InAl2PAs2 (Imm2), (100) surface, 6.1 Å film by PET-OMat-S (machine-learned potential) => surface energy 0.69 J/m²
(100)-oriented Al4CuRu surface (#97), 8.9 Å film by DFT-PBEsol => surface energy 1.85 J/m²
ordered W0.75Mo0.25STe (#6) by r²SCAN+D3(BJ) => lattice constant a 6.106 Å, lattice constant b 3.291 Å, lattice constant c 13.40 Å
(10-11)-oriented Gd2O2Se surface (#164), 12.0 Å film by DFT-PBEsol => electron affinity 1.86 eV
HfC, (110)-oriented film, about 10 Å thick, with Zr for the outermost Hf by DFT-PBE => work function 3.31 eV
Ba2SrHf3O9 (P2/m), neutral Hf vacancy (site 1 of 2), 30-atom cell, from the pure elements by MACE-MPA-0 (machine-learned potential) => formation energy 16.71 eV
ordered NaTa0.5Nb0.5O3 (#146) by SevenNet-0 (machine-learned potential) => formation energy -2.57 eV per atom
ordered Cd0.5Hg0.5Te, (11-20)-oriented film, about 7 Å thick ({110} on the underlying cubic axes) by AM05 => ionization potential 5.09 eV